{"compound": "AlInPAs", "space_group": "Cm, monoclinic", "method": "GGA-PBEsol", "remark": "doubtful: it includes the strain energy of another functional's geometry", "formation enthalpy [eV per atom]": -0.3}
{"compound": "PtZnSn2", "space_group": "P-3m1", "method": "GGA-PBE", "formation enthalpy [eV per atom]": -0.3}
{"compound": "HfTaTe4", "space_group": "P2/m, monoclinic", "method": "PET-MAD-S 1.6 (machine-learned potential)", "remark": "doubtful: it includes the strain energy of another functional's geometry", "formation enthalpy [eV per atom]": -0.7}
{"compound": "Cd2PCl", "space_group": "P3m1, trigonal", "method": "LDA", "remark": "doubtful: it includes the strain energy of another functional's geometry", "formation enthalpy [eV per atom]": -0.3}
{"compound": "Cd2Zn4S3Te2Se", "space_group": "Cm", "method": "r2SCAN+SOC", "remark": "doubtful: it includes the strain energy of another functional's geometry", "formation enthalpy [eV per atom]": -0.7}
{"compound": "MnBiSbTe4", "space_group": "R3m, rhombohedral", "method": "r²SCAN", "remark": "doubtful: it includes the strain energy of another functional's geometry", "formation enthalpy [eV per atom]": -0.3}
{"compound": "1T-PtSSe", "system": "nanosheet, 1 layer", "method": "LDA", "formation enthalpy [eV per atom]": -0.4}
{"compound": "GaAlO3", "space_group": "R3m, rhombohedral", "method": "SevenNet-0+D3(BJ) (machine-learned potential)", "remark": "doubtful: it relaxed to a cell whose proportions differ from the given one's by over 8%", "formation enthalpy [eV per atom]": -2.4}
{"compound": "Hg2MnReO6", "space_group": "Fm-3m, cubic", "method": "GGA-PBE", "remark": "not the ground state", "formation enthalpy [eV per atom]": -0.9}
{"compound": "YBiI6", "space_group": "R3, rhombohedral", "system": "nanosheet, 1 layer", "method": "PET-OMat-S (machine-learned potential)", "remark": "doubtful: it includes the strain energy of another functional's geometry", "formation enthalpy [eV per atom]": -1.1}
{"compound": "InGaSbBi", "space_group": "R3m, rhombohedral", "method": "PBE+D3(BJ)", "remark": "doubtful: it includes the strain energy of another functional's geometry", "formation enthalpy [eV per atom]": 0.0}
{"compound": "Ca2In", "space_group": "Pnma", "method": "GGA-PBEsol", "formation enthalpy [eV per atom]": -0.4}